Calculated properties

InAlP2 (P-4m2) containing 1.4×10²¹ Sn atoms/cm³ in place of 12.5% of the In atoms, ordered alloy, periodically repeated neutral dopants, lattice constants fixed at the undoped r2SCAN values, no SOC | LAK on r²SCAN geometries (remark: not checked against measurements; its carriers are neither clearly free nor bound) | energy of the conduction valley at 0.21 of the way from Γ to Z relative to the band edge in the undoped host: 0.137 eV | change on doping in the energy of the conduction valley at 0.21 of the way from Γ to Z relative to the band edge: -0.007 eV | energy of the R-point conduction-band valley above the conduction-band minimum (undoped host): 0.324 eV